Simulation summary

At the DFT-HSE06 level, intermetallic HfPd7 [Fm-3m, #225] (at p = 3 GPa) shows a near-Fermi-level density of states (DOS, window half-width ≈ 0.2 eV) of 0.342 states/eV per atom.

At the r2SCAN+rVV10 level, C4Br2F6Te [C2/c, #15] (at p = 1.5 GPa) shows a hole effective mass mh* harmonically averaged over directions of 1.782 m0.

According to PBEsol0, Pd2Si5GeP4 [P1, #1] ([010] axis strained uniaxially by -1.5%) has a computed smallest direct gap of 1.878 eV.

At the DFT (LDA) level, NpAsSe [P4/nmm, #129] shows a volume per atom of 20.4 Å^3/atom.